Simulation summary

Formula, Symmetry, Method, Remark, Mixing energy relative to SnGe4Si7 and SnC4Si7 in the Cm structure [meV per atom]
SnGe2C2Si7, Cm, DFT (r2SCAN), doubtful: it includes the strain energy of another functional's geometry, 46.78